DFT results

crystal	symmetry	case	method	remark	result	observed
Pd2GeSi	Pmn21	(100) surface, 3.5 Å film	WC	-	work function 4.73 eV	-
VZrTi2Ge2Si6	C222	-	PET-OMat-S (machine-learned potential)	-	incompressibility 135 GPa	-
Nb4As3P	Cm	(010) surface, 3.4 Å film	r2SCAN meta-GGA	-	average distance from each atom to its closest neighbor 2.462 Å; height difference between the highest and lowest nuclei in the film 4.826 Å; shortest interatomic distance 2.413 Å	-
Ga2AlBP4	Pm	-	r2SCAN meta-GGA	-	average volume per atom 18.0 A^3/atom	-
ZrCo2Si2	Fmmm	-	r2SCAN meta-GGA	-	calculated bandgap energy 0.00 eV	-
In4CuAg	I422	-	r2SCAN+D4	-	incompressibility 71 GPa	-
ordered Sc0.6Al0.4N	Immm	(0 1 0) slab, 4.4 Å film	WC	-	EA 2.56 eV	-
Ca2NCl	P-3m1	substitutional S impurity at the N site, 1 in 9	DFT (PBE)	-	ΔE_sub -0.62 eV	-
ZnGaInO4	R3m	-	PET-OMat-S (machine-learned potential)	-	average volume per atom 12.2 A^3/atom	-
AlIn3N4	Pm-3m	-	DFT (PBE)	-	average volume per atom 12.1 A^3/atom	-
ordered Cd0.25Hg0.75Te	P-43m	-	DFT (PBE)	-	average volume per atom 36.7 A^3/atom	-
ordered In0.75Ga0.25N	Cm	(0 1 0) slab, 6.9 Å film	PBEsol+D3(BJ)	doubtful: it includes the strain energy of another functional's geometry	surface formation energy 1.79 J m-2	-
ordered Zr0.5Ti0.5C	R-3m	(11-20) slab, 8.0 Å film	r2SCAN meta-GGA	-	work function 3.71 eV	-
zinc blende MgO	-	(1 1 0) slab, 16.3 Å film	MACE-MPA-0 (machine-learned potential)	-	surface formation energy 1.37 J m-2	MgO (Fm-3m): mean surface energy = 1 J/m² (298 K)
VWS2Se2	P3m1	neutral interstitial O atom, 24-atom cell	r2SCAN+rVV10	doubtful	electronic DOS in a window of about ±0.4 eV centered on the Fermi energy 0.183 states/eV per atom; spin polarisation of the electronic states near the Fermi level -35.16 %	-
Ni8Nb3	C2/m	-	DFT (PBE)	-	density ρ 8.943 g/cc; average distance from each atom to its closest neighbor 2.570 Å; a 8.360 Å; b 3.605 Å; lattice parameter c 9.492 Å; β (conventional cell) 103.8 deg	-